Computed values

Q: What does r²SCAN give for NaNbS2 (P63/mmc)?
A: The Pugh ratio (K/G) is 1.53, the speed of longitudinal sound waves is 6.11 km s⁻¹, the speed of sound (transverse waves) is 3.61 km s⁻¹, the mean acoustic wave velocity is 4.00 km s⁻¹, the Debye temperature is 456 K and the minimum lattice thermal conductivity is 1.1 W m⁻¹ K⁻¹.

Task: estimate the r²SCAN result for the calcium boride Ca2B5 (C2/c, No. 15).
Answer: nearest-neighbour spacing d(B–B) 1.55 angstrom and shortest Ca–B bond length 2.65 angstrom

Q: What does r²SCAN give for Ru-99 Mossbauer data on manganese ruthenium arsenide MnRu2As (Fm-3m, No. 225)?
A: The δIS (Ru, rel. to Ru metal) is -0.59 mm/s, the Ru quadrupole interaction eQV_zz is 0.09 mm/s, the principal EFG component Vzz at the Ru site is 1.11 ×10²¹ V/m² and the (Vxx − Vyy)/Vzz at the Ru site is 0.00.

Q: What does HSE06 give for the europium niobium oxide Eu5Nb4O15 (P-3m1, No. 164)?
A: The theoretical Eg (direct) is 0.71 eV.